Computed values

At the PBEsol on r2SCAN geometries level, osmium impurity atoms dissolved in NiAl (Pm-3m) (chemical-potential range limited by precipitation of the pure elements or by vacancies forming spontaneously, without other compounds as competing phases) (remark: the same calculation in r2SCAN missed its lab check) shows a Q (V_Ni mechanism, equilibrium, Ni-rich, from the most stable site) of 4.81 eV and an Al-rich equilibrium activation enthalpy of diffusion via V_Ni, with its most stable site as the zero of energy of 3.69 eV.